{"formula": "tantalum manganese germanide (TaMnGe4)", "sg": "C2/m", "case": "(100) surface plane, 16.3 Å thick", "xc": "DFT-PBE", "net spin moment [μB/atom]": 0.2}
{"formula": "intermetallic CoNiIn2", "sg": "P4/mmm", "xc": "RPBE", "net spin moment [μB/atom]": 0.2}
{"formula": "TiNbO4", "sg": "I-4m2", "case": "(100) surface, 5.9 Å film", "xc": "DFT-PBEsol", "net spin moment [μB/atom]": 0.0}
{"formula": "intermetallic Ni4Fe3Pt", "sg": "I4/mmm", "xc": "DFT-PBEsol", "net spin moment [μB/atom]": 1.4}
{"formula": "zirconium titanium cobalt silicide (ZrTiCoSi2)", "sg": "I-4m2", "case": "(100) surface plane, 7.5 Å thick", "xc": "revPBE", "net spin moment [μB/atom]": 0.2}
{"formula": "manganese aluminum germanide (MnAlGe)", "case": "slab cut parallel to the (001) plane, t ≈ 12 Å, outermost Al atoms replaced with Ga", "xc": "DFT-PBEsol", "net spin moment [μB/atom]": 0.7}
{"formula": "CrGeTe2", "sg": "Pnnm", "xc": "DFT-PBEsol", "net spin moment [μB/atom]": 1.0}
{"formula": "ThCr2Si2-type LaCo2P2", "case": "(101) surface plane, 10.6 Å thick", "xc": "DFT-PBEsol", "net spin moment [μB/atom]": 0.0}
{"formula": "tetrataenite (NiFe)", "case": "(101) surface plane, 16.5 Å thick", "xc": "DFT-r2SCAN", "net spin moment [μB/atom]": 1.8}
{"formula": "intermetallic Mn3Zn2Al", "sg": "P4/mmm", "xc": "AM05", "net spin moment [μB/atom]": 1.4}
{"formula": "VSnSe4", "sg": "P2/m", "case": "sheet, 2 layers", "xc": "DFT-r2SCAN", "remark": "doubtful", "net spin moment [μB/atom]": 0.2}
{"formula": "intermetallic CoPdNi", "sg": "P3m1", "case": "(11-20) surface plane, 5.3 Å thick", "xc": "DFT-r2SCAN", "net spin moment [μB/atom]": 1.0}
{"formula": "intermetallic RuFe2Ni", "sg": "P4/mmm", "xc": "DFT-PBE", "net spin moment [μB/atom]": 1.7}
{"formula": "sodium copper oxide (Na2CuO2)", "sg": "Immm", "case": "(010) surface plane, 4.5 Å thick", "xc": "DFT-PBE", "net spin moment [μB/atom]": 0.2}
{"formula": "VF2", "sg": "P42/mnm", "xc": "DFT-PBEsol", "net spin moment [μB/atom]": 1.0}
{"formula": "Co3Ge2S2", "sg": "R-3m", "xc": "DFT-r2SCAN", "net spin moment [μB/atom]": 0.1}
{"formula": "sodium iron oxide (NaFeO2)", "sg": "R-3m", "case": "(11-20) surface plane, 8.6 Å thick", "xc": "DFT-r2SCAN", "net spin moment [μB/atom]": 1.1}
{"formula": "CoAg", "sg": "P-6m2", "case": "(11-20) surface, 5.4 Å film", "xc": "RPBE", "net spin moment [μB/atom]": 0.9}
{"formula": "intermetallic Fe3Co2Pt", "sg": "P4/mmm", "case": "(110) surface plane, 5.9 Å thick", "xc": "DFT-PBE", "net spin moment [μB/atom]": 2.1}
{"formula": "VCrP2Se8", "sg": "C2", "case": "freestanding sheet, 2 ML", "xc": "r2SCAN+rVV10", "net spin moment [μB/atom]": 0.4}
{"formula": "L11 CoPt", "case": "(10-10) surface plane, 4.7 Å thick", "xc": "DFT-PBE", "net spin moment [μB/atom]": 1.2}
{"formula": "lanthanum manganese silicide (LaMn2Si2)", "sg": "I4/mmm", "case": "(101) surface plane, 7.4 Å thick", "xc": "DFT-r2SCAN", "net spin moment [μB/atom]": 1.1}
{"formula": "hexagonal Gd2O3", "sg": "P-3m1", "xc": "LDA+U", "net spin moment [μB/atom]": 2.8}
{"formula": "hcp Ni", "sg": "P6_3/mmc", "case": "(10-10) surface plane, 6.4 Å thick", "xc": "DFT-PBEsol", "net spin moment [μB/atom]": 0.7}
{"formula": "strontium titanium ruthenium oxide (Sr2TiRuO6)", "sg": "I4/m", "xc": "DFT-PBE", "net spin moment [μB/atom]": 0.2}
{"formula": "manganese iron chloride (MnFeCl4)", "sg": "C2/m", "case": "freestanding sheet, thickness 1 layer", "xc": "DFT-PBE", "net spin moment [μB/atom]": 1.5}
{"formula": "manganese aluminum antimonide (Mn2AlSb)", "case": "slab cut parallel to the (100) plane, approximately 10 Å thick, indexed in the unit cell of the ordered structure", "xc": "DFT-r2SCAN", "net spin moment [μB/atom]": 1.6}
{"formula": "FeCo2", "sg": "I4/mmm", "case": "(001) surface, 15.9 Å film", "xc": "DFT-PBEsol", "net spin moment [μB/atom]": 2.0}
{"formula": "CaCoSi2O6", "sg": "C2/c", "xc": "rVV10+U", "net spin moment [μB/atom]": 0.3}
{"formula": "manganese vanadium oxide (MnVO4)", "sg": "Pmn2_1", "case": "(100) surface plane, 5.7 Å thick", "xc": "DFT-PBE", "net spin moment [μB/atom]": 0.7}
{"formula": "MnPS3", "sg": "C2/m", "xc": "r2SCAN+rVV10", "remark": "not the ground state", "net spin moment [μB/atom]": 1.0}
{"formula": "MnFeNi", "sg": "I4mm", "case": "(110) surface, 6.9 Å film", "xc": "r2SCAN+rVV10", "remark": "not the ground state", "net spin moment [μB/atom]": 2.4}